| Compound | Symmetry | Method | Result |
|---|---|---|---|
| K3U2HfS6 | C2/m | r²SCAN | U spin moment magnitude (with SOC) 2.33 μB |
| orthorhombic Pu$_{2}$LuO$_{6}$ | Immm, no. 71 | r²SCAN | Pu spin moment magnitude (with SOC) 3.14 μB; total spin moment (SOC included) 6.70 μB per formula unit |
| monoclinic WCs$_{2}$Br$_{4}$Cl$_{2}$ | C2/m, no. 12 | r2SCAN+U+rVV10 | W spin moment magnitude (with SOC) 1.23 μB |
| CsMgPuS3 | Cmcm | r2SCAN+rVV10 | Pu spin moment magnitude (with SOC) 4.56 μB |
| monoclinic MnSrRbI$_{5}$ | C2/c, no. 15 | r2SCAN+U+rVV10 | Mn spin moment magnitude (with SOC) 4.53 μB |
| WCrIr2 | Pmm2 | r²SCAN | Cr spin moment magnitude (with SOC) 2.55 μB |
| TlGdW2O8 | C2/c | r²SCAN | Gd spin moment magnitude (with SOC) 6.85 μB |
| cubic Fe$_{2}$Re$_{3}$ | P4$_{1}$32, no. 213 | r²SCAN | Fe spin moment magnitude (with SOC) 2.23 μB; total spin moment (SOC included) 3.89 μB per formula unit |
| monoclinic GaIn$_{2}$I$_{8}$ | C2/m, no. 12 | r2SCAN+rVV10 | Ga spin moment magnitude (with SOC) 0.26 μB |
| monoclinic SnCo$_{2}$Y$_{2}$GeC | Cm, no. 8 | r²SCAN | Co spin moment magnitude (with SOC) 0.78 μB |
| rhombohedral MgTiSnP$_{3}$O$_{12}$ | R3c, no. 161 | r2SCAN+U | Ti spin moment magnitude (with SOC) 0.71 μB; total spin moment (SOC included) 1.00 μB per formula unit |
| KPdPu2Se4 | Cmcm | r2SCAN+rVV10 | Pd spin moment magnitude (with SOC) 0.25 μB; Pu spin moment magnitude (with SOC) 4.49 μB; total spin moment (SOC included) 8.90 μB per formula unit |
| orthorhombic IrFe$_{14}$Mn | Cmmm, no. 65 | r²SCAN | Mn spin moment magnitude (with SOC) 3.45 μB; Ir spin moment magnitude (with SOC) 0.66 μB; total spin moment (SOC included) 42.23 μB per formula unit |
| triclinic MnHg$_{2}$RbBr$_{8}$ | P-1, no. 2 | r2SCAN+U+rVV10 | Mn spin moment magnitude (with SOC) 3.96 μB; total spin moment (SOC included) 4.01 μB per formula unit |
| tetragonal IrRh$_{2}$Fe | I-4m2, no. 119 | r²SCAN | Fe spin moment magnitude (with SOC) 3.25 μB |
| KYPuCl6 | P-31c | r2SCAN+rVV10 | Pu spin moment magnitude (with SOC) 5.19 μB; total spin moment (SOC included) 5.86 μB per formula unit |
| tetragonal Pt$_{3}$MnSr$_{2}$As$_{4}$ | P-4m2, no. 115 | r²SCAN | Mn spin moment magnitude (with SOC) 4.04 μB; total spin moment (SOC included) 4.29 μB per formula unit |
| GdAuZn2 | Cmcm | r²SCAN | Gd spin moment magnitude (with SOC) 7.12 μB; total spin moment (SOC included) 7.52 μB per formula unit |
| cubic GaPtNiMn | F-43m, no. 216 | r²SCAN | Mn spin moment magnitude (with SOC) 3.86 μB; Ni spin moment magnitude (with SOC) 0.56 μB; Pt spin moment magnitude (with SOC) 0.23 μB; total spin moment (SOC included) 4.67 μB per formula unit |
| tetragonal AuCo$_{2}$Y$_{3}$ | P4/mmm, no. 123 | r²SCAN | Y spin moment magnitude (with SOC) 0.21 μB; Co spin moment magnitude (with SOC) 1.49 μB |
| monoclinic OsCuBr$_{6}$ | C2/m, no. 12 | r2SCAN+rVV10 | Cu spin moment magnitude (with SOC) 0.47 μB; Os spin moment magnitude (with SOC) 1.05 μB |
| EuNpO4 | R-3m | r2SCAN+U | Eu spin moment magnitude (with SOC) 5.99 μB; Np spin moment magnitude (with SOC) 1.71 μB; total spin moment (SOC included) 7.88 μB per formula unit |
| cubic SnIrNiSc | F-43m, no. 216 | r²SCAN | Ni spin moment magnitude (with SOC) 0.58 μB |
| monoclinic UNa$_{3}$I$_{2}$Cl$_{6}$ | C2/m, no. 12 | r2SCAN+U | U spin moment magnitude (with SOC) 1.07 μB; total spin moment (SOC included) 0.93 μB per formula unit |